{"formula": "gallium phosphide", "case": "substitutional Be impurity at the Ga site, charge -1, Td symmetry", "xc": "PBEsol at r2SCAN's lattice", "Be–P separation averaged over 4 neighbours of the defect's beryllium atom (64-site supercell, single-k-point sampling) [Å]": 2.206}